Simulation summary

MACE-MPA-0 (machine-learned potential) gives a neutral Ge vacancy in LaGeI (space group P-3m1) (24-atom cell, from the pure elements) (remark: doubtful: it includes the strain energy of another functional's geometry) a defect formation enthalpy ΔHf of 0.3 eV. PBEsol gives a neutral vacant C site (site 1 of 2) in Hf4AlC3 (space group P63/mmc) (48-atom supercell, referenced to the pure elements) a defect formation enthalpy ΔHf of 1.9 eV. r2SCAN gives neutral interstitial H in Zr4NbN5 (space group R-3m) (30-atom supercell, referenced to the pure elements) a defect formation enthalpy ΔHf of 1.4 eV. PBEsol predicts that a neutral Ni-on-P antisite (site 2 of 3) in Sr2CuNi3P4 (space group P-4m2) (30-atom supercell, referenced to the pure elements) has a defect formation enthalpy ΔHf of 1.4 eV. PBEsol predicts that a neutral vacant Al site in Hf2RuAl3 (space group R-3m) (24-atom supercell, referenced to the pure elements) has a defect formation enthalpy ΔHf of 2.7 eV. PET-OMat-S (machine-learned potential) predicts that a neutral vacant Au site in ScNi2Au (space group P4/mmm) (32-atom supercell, referenced to the pure elements) has a defect formation enthalpy ΔHf of 2.3 eV. MACE-MPA-0 (machine-learned potential) gives a neutral vacant Te site in Hf2ZrS4Te2 (space group P-3m1) (36-atom supercell, referenced to the pure elements) (remark: doubtful: it includes the strain energy of another functional's geometry) a defect formation enthalpy ΔHf of 2.2 eV. PBEsol predicts that a neutral I-on-Na antisite in NaICl2 (space group R-3m) (28-atom supercell, referenced to the pure elements) has a defect formation enthalpy ΔHf of 4.4 eV. r2SCAN gives a neutral vacant Zn site (site 5 of 5) in La2Zn7Ga (space group P-4m2) (30-atom supercell, referenced to the pure elements) a defect formation enthalpy ΔHf of 1.4 eV. PET-OMat-S (machine-learned potential) gives a neutral vacant Zn site in HfAgZn (space group I4mm) (27-atom supercell, referenced to the pure elements) a defect formation enthalpy ΔHf of 1.5 eV. r2SCAN predicts that a neutral Ge-on-Te antisite in Cu2CdGeS2Te2 (space group Fmm2) (32-atom supercell, referenced to the pure elements) has a defect formation enthalpy ΔHf of 1.5 eV. r²SCAN+SOC gives a neutral Sc-on-Hf antisite (site 2 of 3) in Sc3Hf5N8 (space group R-3m) (32-atom supercell, referenced to the pure elements) a defect formation enthalpy ΔHf of -0.9 eV.